Calculated properties

Within v2-sregTM, a film with its surfaces parallel to the (110) planes of Sr2MgAu (approximately 8 Å thick, indexed in the unit cell of the ordered structure) is found to have a workfunction of 2.68 eV.

Within HSE06, a Cr dopant on a Mn site (Cr_Mn) in Sr2MnTe2F2 in P-4m2, #115 (1/4 substitution) is found to have a computed width of the largest electronic gap close to EF of 1.877 eV, a computed HOMO-LUMO gap of 0.000 eV, a total spin moment ms of the cell of 1 μB and a highest spin moment of any atom of 4.432 μB.

BaPtZn3 in Cmc21 was studied in r²SCAN+D3(BJ)-ATM, where its cell volume per atom equals 21.5 Å3/atom.

A Sn dopant on a Bi site (Sn_Bi) (8-fold site) in RuBi2O6 in C2/m, #12 (1/8 substitution) was studied in r²SCAN, where its average DOS within approximately ±0.4 eV of the Fermi level equals 0.327 states/eV per atom.

wurtzite AlAs in P6_3mc, #186 was studied in AFQMC, where its cohesive energy (E_coh) equals 3.901 eV atom⁻¹. Measurements on AlAs (F-43m) find a cohesive energy of 178.9 kcal/mol.

A neutral Zr vacancy (V_Zr) (13-fold site) in Zr4PdAg in P4/mmm, #123 (24-atom simulation cell, with respect to the elemental phases) was studied in SCAN+rVV10 (remark: doubtful: it includes the strain energy of another functional's geometry), where its defect formation enthalpy ΔHf equals 3.40 eV.

A neutral Zr antisite on the W site (Zr_W) in ordered Hf0.5Zr0.5WC2 in C2/m, #12 (32-atom simulation cell, with respect to the elemental phases) was studied in r²SCAN+SOC (remark: doubtful: it includes the strain energy of another functional's geometry), where its defect formation enthalpy ΔHf equals -2.01 eV.

Ti4CuAl in P4/mmm, #123 was studied in r²SCAN+rVV10, where its average DOS within approximately ±0.4 eV of the Fermi level equals 0.820 states/eV per atom.